First-principles data

r2SCAN gives TiGe2 (P21/m) an isotropic shear modulus μ (Hill approximation) of 80.12 GPa, an E_VRH of 195.2 GPa, a Poisson's ratio from the Hill-averaged bulk and shear moduli of 0.218, a polycrystalline P-wave velocity of 5.782 km s⁻¹, a polycrystalline transverse sound velocity of 3.470 km s⁻¹ and a Θ_D (elastic) of 452.9 K.
rev-vdW-DF2 gives monoclinic NiC2N2Se2 (C2/m) an isotropic shear modulus μ (Hill approximation) of 13.26 GPa, an E_VRH of 33.94 GPa, a highest spin moment of any atom of 1.223 μ_B and a Poisson's ratio from the Hill-averaged bulk and shear moduli of 0.280.
EAM (force field) gives rhombohedral Al5CuNi2 (R3m) (remark: doubtful: it relaxed to a cell whose proportions differ from the given one's by over 8%) an isotropic shear modulus μ (Hill approximation) of 32.43 GPa, an E_VRH of 86.03 GPa, a C11 of 132.9 GPa, a C12 of 63.17 GPa, a C13 of 55.53 GPa and a C33 of 128.9 GPa.
PET-OMAD-S (machine-learned potential) predicts that monoclinic Mo3WTa (Cm) has an isotropic shear modulus μ (Hill approximation) of 91.03 GPa, an E_VRH of 243.7 GPa, a Poisson's ratio from the Hill-averaged bulk and shear moduli of 0.338, a polycrystalline P-wave velocity of 5.215 km s⁻¹, a polycrystalline transverse sound velocity of 2.577 km s⁻¹ and a Θ_D (elastic) of 343.1 K.
MACE-MPA-0 (machine-learned potential) gives Fe4Sb4SeS3 (P1) an isotropic shear modulus μ (Hill approximation) of 80.20 GPa, an E_VRH of 196.9 GPa, a highest zone-center phonon frequency of the computed cell of 366.1 cm⁻¹, a mixing enthalpy with respect to P21/c FeSbSe and P21/c FeSbS of 8.403 meV atom⁻¹, a Poisson's ratio from the Hill-averaged bulk and shear moduli of 0.228 and a polycrystalline P-wave velocity of 5.611 km s⁻¹.
PET-OMat-S (machine-learned potential) predicts that orthorhombic Hf2ZrS (Cmcm) has an isotropic shear modulus μ (Hill approximation) of 41.36 GPa, an E_VRH of 111.2 GPa, a Poisson's ratio from the Hill-averaged bulk and shear moduli of 0.344, a polycrystalline P-wave velocity of 4.087 km s⁻¹, a polycrystalline transverse sound velocity of 1.994 km s⁻¹ and a Θ_D (elastic) of 249.2 K.
PET-MAD-S 1.6+D3(BJ) (machine-learned potential) predicts that monoclinic Cd2AgCu3Ge2Te8 (C2) has an isotropic shear modulus μ (Hill approximation) of 17.94 GPa, an E_VRH of 48.05 GPa, a highest zone-center phonon frequency of the computed cell of 226.4 cm⁻¹, a mixing enthalpy with respect to I-42m Cu2CdGeTe4 and I-42m Ag2CdGeTe4 of 2.964 meV atom⁻¹, a Poisson's ratio from the Hill-averaged bulk and shear moduli of 0.339 and a polycrystalline P-wave velocity of 3.489 km s⁻¹.
PET-MAD-S 1.6+D3(BJ) (machine-learned potential) gives monoclinic Sb4Se4TeS (C2/m) an isotropic shear modulus μ (Hill approximation) of 20.61 GPa, an E_VRH of 52.22 GPa, a highest zone-center phonon frequency of the computed cell of 212.2 cm⁻¹, a mixing enthalpy with respect to R-3m Sb2Se2Te and R-3m Sb2Se2S of 20.97 meV atom⁻¹ and a Poisson's ratio from the Hill-averaged bulk and shear moduli of 0.267.